{"formula": "GaAlBAs3", "sg": "P3m1", "xc": "r²SCAN", "CBM effective mass [m_e]": 0.12}
{"formula": "triclinic Ga8SnGeO16", "sg": "P-1", "xc": "PBEsol+D3", "CBM effective mass [m_e]": 0.25}
{"formula": "tetragonal Hf2SiN4", "sg": "I-42d", "case": "+2.4% biaxial strain in the (001) plane, other dimensions held", "xc": "GGA-PBE", "CBM effective mass [m_e]": 0.66}
{"formula": "ZrSnS4", "case": "free-standing 2D crystal, +0.5% biaxial strain in its plane", "xc": "GGA-PBE", "CBM effective mass [m_e]": 0.39}
{"formula": "monoclinic Mo4S4Se3Te", "sg": "Pm", "xc": "r²SCAN", "remark": "doubtful", "CBM effective mass [m_e]": 0.72}
{"formula": "rhombohedral GeSi4C5", "sg": "R3m", "xc": "GFN1-xTB (tight binding)", "CBM effective mass [m_e]": 0.43}
{"formula": "cubic BaTiO3", "case": "+2% uniaxial strain along [111], other dimensions held", "xc": "GGA-PBE", "CBM effective mass [m_e]": 0.60, "experiment": "unstrained BaTiO3 (P4mm): electron mass = 6.5 m_e"}
{"formula": "orthorhombic WMo3S8", "sg": "Imm2", "xc": "vdW-DF-cx", "remark": "doubtful", "CBM effective mass [m_e]": 0.57}
{"formula": "trigonal Mo2S3Se", "sg": "P-3m1", "xc": "PBE+D3(BJ)", "CBM effective mass [m_e]": 0.68}
{"formula": "LaTiTaO6", "sg": "Pna21", "case": "-2.25% biaxial strain in the (001) plane, other dimensions held", "xc": "GGA-PBE", "CBM effective mass [m_e]": 1.70}
{"formula": "Bi2Sb4Te9", "case": "free-standing 2D crystal, +1% biaxial strain in its plane", "xc": "GGA-PBE", "CBM effective mass [m_e]": 0.09}
{"formula": "ScVAs2Br2", "sg": "Pm", "case": "+1.5% uniaxial strain along [010]", "xc": "PBE+D3(BJ)", "remark": "doubtful", "CBM effective mass [m_e]": 1.64}